Hg3Se2Te in Cc, Cl substituting for Te, 1 in 6 by r2SCAN+D4 (remark: doubtful: it includes the strain energy of another functional's geometry) => substitution energy E_sub -0.4 eV